At the PBEsol on HSE06 geometries level, interstitial H in alpha-Al2O3 [R-3c] (charge 0, spin 1/2, about S6 symmetry, nucleus: Al with 6 O at 1.85 to 1.97 Å, 3.66 Å from the atom with the most spin, mean of 6 alike) (remark: this charge is never the stable one) shows an aluminum-27 nuclear quadrupole coupling eQV_zz/h of 2.06 MHz and a N↑ − N↓ in the atom's Voronoi cell of 0.003 electrons.
According to r2SCAN on HSE06 geometries, the point defect Al$_\text{N}$ in aluminum nitride (charge +3, spin 1/2, about C1 symmetry, nucleus: Al with 4 N at 1.84 to 1.90 Å, 4.57 Å from the atom with the most spin) (remark: this charge is never the stable one) has an aluminum-27 nuclear quadrupole coupling eQV_zz/h of -5.24 MHz and a N↑ − N↓ in the atom's Voronoi cell of 0.008 electrons.
According to r2SCAN on HSE06 geometries, V$_\text{O}$–Al$_\text{Zr}$ in ordered Hf$_{0.5}$Zr$_{0.5}$O$_2$ [Pc] (polar orthorhombic phase, Hf and Zr in alternate (001) planes, charge +2, spin 1/2, on the O site with 2 Hf and 2 Zr at a mean 2.19 Å, about C1 symmetry, nucleus: Al with 6 O at 1.92 to 1.98 Å, part of the defect, 1.95 Å from the atom with the most spin) has an aluminum-27 nuclear quadrupole coupling eQV_zz/h of 3.34 MHz and a N↑ − N↓ in the atom's Voronoi cell of -0.009 electrons.
According to PBEsol on HSE06 geometries, Al on Ga's site next to interstitial F in InGaZnO4 [P2/m] (Ga and Zn ordered in rows, charge 0, spin 1/2, about C1 symmetry, nucleus: Al with 1 F at 1.78 Å and 5 O at 1.83 to 2.07 Å, part of the defect, 2.07 Å from the atom with the most spin) has an aluminum-27 nuclear quadrupole coupling eQV_zz/h of -7.91 MHz and a N↑ − N↓ in the atom's Voronoi cell of -0.002 electrons.
According to PBEsol on HSE06 geometries, the point defect Al$_\text{Hf}$ in monoclinic hafnium oxide [P2$_1$/c] (charge +1, spin 1, about C1 symmetry, nucleus: Al with 6 O at 1.84 to 2.10 Å, part of the defect, 2.1 Å from the atom with the most spin) (remark: a lower, rearranged state exists) has an aluminum-27 nuclear quadrupole coupling eQV_zz/h of 5.24 MHz and a N↑ − N↓ in the atom's Voronoi cell of -0.008 electrons.